DFT results

Compound & Symmetry & System & Theory & Result & measured \\
\hline
Ca$_{2}$Ga$_{2}$O$_{5}$ & Pbca, #61 & - & Boltzmann equation in r2SCAN & fractional contribution of intermode tunnelling to κ$_{ph}$ at T = 300 K from the phonon Boltzmann equation in r2SCAN 30.84 %; average phonon linewidth-to-frequency ratio at 300 K from the Boltzmann transport equation with r2SCAN 3.11 %; average κ$_{L}$ at 300 K (BTE, r2SCAN) 2.64 W m-1 K-1 & - \\
La$_{2}$BiN & P4/nmm, #129 & - & r2SCAN & magnetic moment per atom 0.0 μB/atom & - \\
ThPtGa & P$\bar{6}$2m, #189 & - & anisotropic Eliashberg theory in r2SCAN & r2SCAN superconducting critical temperature from the anisotropic Eliashberg equations 0.0 K & - \\
TlMn$_{3}$S$_{6}$ & P$\bar{3}$m1, #164 & - & r2SCAN & average volume per atom 20 Å3/atom & - \\
NiTeO$_{3}$ & Pnma, #62 & - & HSE06 & average volume per atom 12 Å3/atom & - \\
YRhGa$_{3}$Ge (112) & Cmcm, #63 & - & r2SCAN & workfunction 4.2 eV & - \\
rock-salt ScN & Fm-3m & - & r2SCAN & density ρ 4.30 g/cm3; decomposition energy ΔE$_{d}$ (compound minus competing phases) -280 meV per atom; cohesive energy per atom 6.59 eV atom⁻¹ & density 4.21 g/cm³ (B1), cohesive energy 6.7 eV per atom (rock-salt) \\
Si5O(PO4)6 & R-3 & (2-1-16) surface & r2SCAN+rVV10 & surface energy per unit area 1.3 J/m2 & - \\